Simulation summary

crystal; symmetry; case; functional; remark; cleavage energy Ecl [J/m²]
SbSe; C2/m; freestanding sheet, 2-layer; rev-vdW-DF2; -; 0.4
β-arsenic telluride; R-3m; freestanding sheet, 1L nanosheet; HSE06+D3; -; 0.3
Sb6SSe3Te5; Cm; freestanding sheet, 2-layer; HSE06+D3; -; 0.2
SbTeCl; P3m1; freestanding sheet, 3-layer; PET-OMAD-S+D3(BJ) (machine-learned potential); -; 0.5
Zr2SeTe3; P-3m1; freestanding sheet, 2-layer; r2SCAN+D3(BJ); -; 0.4
scandium(III) selenide (Sc2Se3); R-3m; freestanding sheet, 1L nanosheet; r2SCAN+D3(BJ); -; 0.3
HfZrS3Te; Pm; freestanding sheet, 2-layer; HSE06+D3; -; 0.2
Zr2SSeTe2; Pm; freestanding sheet, 1L nanosheet; rVV10; -; 0.4
Mo2S3Te; P2/m; freestanding sheet, 2-layer; HSE06+D3; -; 0.4
MgPbBr4; P2/m; sheet, 1 layer; r2SCAN+D3(BJ); -; 0.2
InGaSeTe; P63mc; freestanding sheet, 2-layer; rVV10; -; 0.3
Nb2CSe2; P-3m1; freestanding sheet, 2-layer; r2SCAN+D3(BJ); -; 0.5
tantalum sulfide (Ta5S8); C2/m; freestanding sheet, 1L nanosheet; rev-vdW-DF2; -; 0.4
SbSeCl; P63mc; freestanding sheet, 2-layer; rVV10; -; 0.4
tantalum tin sulfide (TaSnS4); P21/m; freestanding sheet, 1L nanosheet; r2SCAN+rVV10; -; 0.3
HfTaS2Se2; C2/m; sheet, 1 layer; r2SCAN+rVV10+SOC; -; 0.3
tungsten ditelluride (WTe2); P-6m2; freestanding sheet, 2-layer; rVV10; -; 0.4
MnAsS4; C2/m; freestanding sheet, 1L nanosheet; r2SCAN+rVV10; -; 0.3
NbMo3S4Se4; Cm; freestanding sheet, 2-layer; rVV10; -; 0.5
mercury selenide (HgSe); Pnma; freestanding sheet, 3-layer; r2SCAN+D3(BJ); -; 0.5
Ta2BSe2; R-3m; freestanding sheet, 2-layer; r2SCAN+D3(BJ); -; 0.6
hafnium titanium telluride (Hf3TiTe8); R-3m; freestanding sheet, 3-layer; rev-vdW-DF2; -; 0.3
ZrSnSSe3; Pm; freestanding sheet, 2-layer; rev-vdW-DF2; doubtful: differences from other cells or methods may come from unequal k-meshes, smearings or other settings; 0.3
SnPS3; R-3; freestanding sheet, 3-layer; rev-vdW-DF2; -; 0.3
tantalum tin selenide (TaSn2Se6); C2/m; freestanding sheet, 1L nanosheet; rVV10; -; 0.4
Sn4TeS7; P3m1; freestanding sheet, 2-layer; SCAN+rVV10; -; 0.3
RhPoBr; C2/m; freestanding sheet, 1L nanosheet; PET-MAD-S 1.6+D3(BJ) (machine-learned potential); -; 0.4
hafnium vanadium telluride (Hf2VTe6); C2/m; freestanding sheet, 2-layer; rVV10; -; 0.4
HgTeCl; P-1; sheet, 2 layers; PET-OMAD-S+D3(BJ) (machine-learned potential); -; 0.6
Pt2Se3Te; C2/m; freestanding sheet, 2-layer; rVV10; -; 0.6
NiTa2F12; P-1; sheet, 2 layers; rVV10; -; 0.3
hafnium vanadium tin sulfide (Hf2VSnS8); P2/m; freestanding sheet, 2-layer; rVV10; -; 0.4